First-principles data

formula & symmetry & theory & result \\
\hline
C4H12N2O13Sr2 & P-1 & r²SCAN+rVV10 & conduction-band effective mass at 9° to the b direction 22 m0; m$_{e}$* at 8° from a 36 m0 \\
BaAg$_{4}$As$_{3}$ & P4/mmm, #123 & r²SCAN & σ$_{abs}$/V for a small spherical nanoparticle in water at λ = 400–700 nm 14 μm²/μm³; σ$_{abs}$/V for a small spherical nanoparticle in water at λ = 700–1350 nm 10 μm²/μm³ \\